First-principles data

Formula, Symmetry, Functional, Result
ZrMn6Fe6, Cm, r2SCAN, E_form 0.0 eV/atom
Na3GdBr3Cl3, R3, HSE06, calculated smallest direct gap 5.70 eV
La3Ni4, Cmcm, r2SCAN, unscreened Drude plasma energy 2.41 eV; smallest principal value of unscreened ħω_p 2.07 eV; lowest plasmon excitation energy 12.27 eV; solar absorptance of an opaque sample 42 %; light transmittance τv of a 10 nm layer 19 %; energy width ΔE of the hyperbolic window 0.00 eV
Nb6SbTe, Pm-3, r2SCAN, B0 181 GPa
C10H4F2O2S, Pnma, r2SCAN+rVV10, S quadrupolar coupling magnitude 29.0 MHz; highest pure quadrupole resonance frequency of sulfur 15.6 MHz; EFG tensor eigenvalue Vzz for F 28.1 ×10²¹ V/m²; asymmetry parameter of the electric field gradient at F 0.14
NiRh4Zn5, P4/mmm, r2SCAN, Ni 3d electron count per atom (filled states) 9.1; mean energy of the filled nickel 3d states measured from the Fermi level -1.49 eV; Rh 4d electron count per atom (filled states) 8.7; mean energy of the filled rhodium 4d states measured from the Fermi level -1.97 eV; Zn 3d electron count per atom (filled states) 10; mean energy of the filled zinc 3d states measured from the Fermi level -6.82 eV
Ti2SnTaO8, Cmmm, r2SCAN+U, ΘCW 107 K
Cs2HgU3S8, Cm, r2SCAN+rVV10, DOS at EF 0.14 per eV per atom
SrNi2GeP, I4mm, r2SCAN, energy width ΔE of the hyperbolic window 0.00 eV; interband ε2 averaged over 800–2500 nm 19
Rb2ReBr4F2, C2/m, r2SCAN+rVV10, average volume of rubidium atoms by Bader partitioning 27.4 Å^3; average volume of rhenium atoms by Bader partitioning 13.8 Å^3; average volume of bromine atoms by Bader partitioning 36.3 Å^3; average volume of fluorine atoms by Bader partitioning 17.8 Å^3
PtCu4Au, Immm, r2SCAN, NN Cu–Cu separation 2.39 Å; closest Pt–Au contact distance 2.69 Å
CaGa2Te4, Cccm, r2SCAN+rVV10 shifted to the HSE06 gap, refractive index at 589 nm for light polarized along a 3.84; refractive index along the b axis at 589 nm 3.41; refractive index nc at 589 nm 3.43
Co5PdS8, F-43m, r2SCAN, local magnetic moment on Pd -0.22 Bohr magnetons
Ba2SrPt7B2, R-3m, r2SCAN, lightness (L*) 76; CIE 1976 a* coordinate 3; b* value 4; CIELAB chroma C* 5
RbNa2BiF6, R3, r2SCAN, electron DOS effective mass 0.98 m_e; conduction-band effective DOS at 300 K 2.4e+19 cm⁻³; energy offset of the second conduction band from the first 1.27 eV; hole effective mass mh* 16 m_e; mh* (DOS) 25 m_e; NV (300 K) 3.1e+21 cm⁻³
C12H16N4Na, C2/c, r2SCAN+rVV10, average volume of sodium atoms by Bader partitioning 9.2 Å^3; average volume of carbon atoms by Bader partitioning 10.0 Å^3; average volume of nitrogen atoms by Bader partitioning 15.6 Å^3; average volume of hydrogen atoms by Bader partitioning 6.3 Å^3